Ba6Ag5Au in Cmmm was studied in DFT-r2SCAN, where its Re(ε) at 633 nm equals 3.1 and its imaginary part of the dielectric function at 633 nm equals 5.0.
Within DFT-r2SCAN, CaYPd2Ga2 in P-3m1 is found to have an unscreened intraband plasma energy of 5.49 eV, a minimum unscreened plasma energy over polarizations of 4.15 eV, a lowest plasmon energy ħω_pl of 12.67 eV, a plasmonic figure of merit −ε′/ε″ at 633 nm of 1.0, a solar-weighted absorptance of an optically thick sample of 33 % and a visible light transmittance of a 10 nm film of 47 %.